Simulation summary

| Compound | Space group | System | Theory | Remark | Result |
|---|---|---|---|---|---|
| m-HfO₂ | - | zirconium-silicon pair (Zr_Hf–Si_Hf), charge 0, atom: Zr with 7 O at 2.02 to 2.37 Å, part of the defect | DFT (r2SCAN) | - | Bader charge of Zr (ground state) 2.67 e |
| periclase (MgO) | - | nickel at the magnesium position, charge -1, spin 1/2, about D2h symmetry, nucleus: O with 5 Mg at 2.05 to 2.09 Å and 1 Ni at 2.15 Å, 2.15 Å from the atom with the most spin, mean of 2 alike | hybrid DFT (HSE06) | - | principal ¹⁷O hyperfine value (smallest in size) -21.6 MHz; principal ¹⁷O hyperfine value (middle in size) -21.6 MHz; principal ¹⁷O hyperfine value (largest in size) -33.9 MHz; core-polarization part of the isotropic ¹⁷O hyperfine coupling 2.13 MHz |
| amorphous In-Ga-O with In:Ga = 1:1 | - | Ga atom (with a share of the trapped electrons; neighbours O at 1.89, 1.90 and 1.94 Å; nearest metal In at 2.66 Å; 1.97 Å from the defect) at an O vacancy holding one H (charge -1; as H on metal; the missing O was bonded to 1 In and 2 Ga; nearest metals Ga at 2.0 Å, Ga at 2.2 Å, In at 2.3 Å, In at 2.8 Å and In at 3.5 Å) | DFT (r2SCAN) | not checked against measurements; a learned potential made the glass; metals trap two of the electrons, and in HSE06 such forms are almost never as stable as charge +1; includes a lasting rearrangement of the glass; without the cell's charged background, about 0.2 eV higher per unit of positive charge; with the core hole its sign may differ | initial-state Ga 1s binding-energy shift (relative to its element's mean in the defect-free film) 0.00 eV; initial-state Ga 1s binding-energy shift (relative to the same atom without the defect) 0.15 eV |
| HfSSe (S-Hf-Se from the bottom) on HfSe₂ bilayer sliding from AbC AbC to AbC BcA stacking | - | stacking listed bottom to top, anions in uppercase, layers strained to a common in-plane lattice constant | optB86b-vdW | not checked against measurements; sensitive to the choice of valence shells | interlayer binding energy (in AbC AbC stacking) 22.05 meV/Å²; sliding barrier (out of AbC AbC stacking) 30.50 meV per unit cell; sliding barrier per area (out of AbC AbC stacking) 2.576 meV/Å²; sliding barrier (out of AbC BcA stacking) 3.20 meV per unit cell; peak interlayer shear stress (out of AbC AbC stacking) 472 MPa |
| the gas-phase protolysis Ni(Me-amd)2 + N2H4 → Ni(Me-amd)(NH2NH) + HMe-amd | - | HMe-amd: N,N'-dimethylacetamidine, Me-amd: N,N'-dimethylacetamidinate | ωB97M-V//ωB97X-D3(BJ) | this method missed its lab check on transition metals' reaction enthalpies | reaction enthalpy at 298 K 37.9 kJ/mol; Gibbs energy of reaction at 100 °C and 1 bar 27.9 kJ/mol; Gibbs energy of reaction at 200 °C and 1 bar 23.8 kJ/mol; Gibbs energy of reaction at 300 °C and 1 bar 19.5 kJ/mol; Gibbs energy of reaction at 400 °C and 1 bar 15.0 kJ/mol |
| an O dangling bond (backed by one Ge) with added H near the interface of GeO2 on Ge(001) | - | 5.0 Å into the amorphous GeO2 from interface 2 | hybrid DFT (HSE06) | one site in one model; a lower structure may be missing; not checked against measurements | binding energy (positive if bound) relative to interstitial H 5.0 Å into the amorphous GeO2 (Fermi level at the VBM of Ge) 2.95 eV; binding energy (positive if bound) relative to interstitial H 5.0 Å into the amorphous GeO2 (Fermi level at mid-gap of Ge) 2.95 eV; binding energy (positive if bound) relative to interstitial H 5.0 Å into the amorphous GeO2 (Fermi level at the CBM of Ge) 2.57 eV |
| beta-Ga₂O₃ | C2/m | lithium-iron pair (Liᵢ–Fe_Ga), charge +1, spin 5/2, on the Ga site with 6 O at a mean 2.00 Å, about C1 symmetry, nucleus: Fe with 6 O at 1.94 to 2.15 Å, part of the defect and with the most spin | PBEsol on HSE06 geometries | - | net spin on the atom (in its Voronoi cell) 4.064 electrons |
| gas-phase insertion reaction of SiHCl with SiCl(CH₃)₃ giving CH₃Si(CH₃)₂SiHCl₂ | - | - | r2SCAN-D4//ωB97X-D3(BJ) | the same calculation in ωB97M-V missed its lab check on activation energies | activation enthalpy at 298 K (from separated reactants, singlet path) -6.2 kJ/mol |
| clean TiN(100) | - | C atom (in C5H5; bonded to H and 2 C; C-C 1.41 Å) of reacted NiCp2 (split into C5H5Ni (on N) and C5H5 (on Ti)), θ = 0.86 nm⁻² | r2SCAN ΔSCF on r2SCAN+rVV10 geometries | its lab check passed, but had no case like this; other products may be lower | core-level C 1s binding energy (from the Fermi level, calibrated to one measured line) 284.25 eV |
| Mo(CH₃O)₂F₄ + CH₃OH → Mo(CH₃O)₃F₃ + HF (gas-phase protonolysis) | - | - | PBE0-D3(BJ)//ωB97X-D3(BJ) | the same calculation in ωB97M-V missed its lab check on activation energies | activation enthalpy at 298 K (from separated reactants, singlet path) 40.8 kJ/mol |
| Ru(acac)2 adsorbed on Al-terminated RuAl(100) precovered with 7.4 Al per nm² | - | 1.61 nm² cell, acac: acetylacetonate | r2SCAN+rVV10//rev-vdW-DF2 | the same calculation in rev-vdW-DF2 missed its lab check on clean surfaces | formation energy (against Ru(s), CH4(g), H2O(g) and H2(g)) 7.44 eV |
| orthorhombic Sb2Se3 | Pnma | interstitial Pd, with the pure elements as reservoirs | rev-vdW-DF2 with HSE06 band edges | a lower state may be missing; not checked against measurements | formation energy with Fermi level in mid gap 0.38 eV; most stable charge with Fermi level in mid gap 0.00 e |